When CoK<sub>2</sub>O<sub>3</sub> (Cmcm) is calculated with r2SCAN, the density is 2.57 g/cm³ and the cohesive energy is 3.81 eV/atom.
We ran PBE on Co<sub>4</sub>Fe (Pnma) and found that its density is 8.77 g/cm³, its energy above competing phases is 60 meV/atom, its cohesive energy is 4.97 eV/atom and its states at Fermi level is 1.06 per eV per atom.
When O<sub>3</sub>W (P6mm) is calculated with r2SCAN, the density is 6.34 g/cm³, the energy above competing phases is 19 meV/atom and the cohesive energy is 6.42 eV/atom. In the lab, O3W (P21/c) shows a density of 7.16 g/cm³ and a cohesive energy of 2439.8 kJ/mol (standard enthalpy of atomisation at 298 K).
When B2 TiOs (Pm-3m) is calculated with r2SCAN, the formation energy is -0.81 eV per atom.
When SbAsO3 (P21/c) is calculated with r2SCAN+D4, the formation energy is -1.34 eV per atom.
When Au<sub>3</sub>Cs<sub>3</sub>Sb<sub>2</sub> (I-43m) is calculated with r2SCAN, the density is 6.99 g/cm³, the energy above competing phases is 187 meV/atom and the cohesive energy is 2.57 eV/atom.
We ran r2SCAN+rVV10 on F<sub>3</sub>ORh (P4<sub>2</sub>/mnm) and found that its largest atomic moment is 0.40 μB, its magnetisation is 0.00 T and its lead of parallel spins over the best other order is -27.8 meV per magnetic atom.
When B<sub>2</sub>Se<sub>3</sub> (Pnma) is calculated with HSE06, the computed band gap is 2.64 eV.
When BaAuAs (P63/mmc) is calculated with HSEsol, the net magnetic moment is 0.00 μB per atom.
When HgO<sub>2</sub>Sr (C2/c) (gap: HSE06, wavelength: 589, thickness: 500) is calculated with r2SCAN, the computed Kane energy of the transition across the least direct gap is 0.00 eV.
When AlScSi (I4<sub>1</sub>md) is calculated with r2SCAN, the density is 3.01 g/cm³, the energy above competing phases is 169 meV/atom, the cohesive energy is 4.55 eV/atom and the states at Fermi level is 0.12 per eV per atom.
When Cs<sub>2</sub>O<sub>9</sub>Ru<sub>2</sub> (R-3m) is calculated with r2SCAN, the formation energy is -0.95 eV per atom.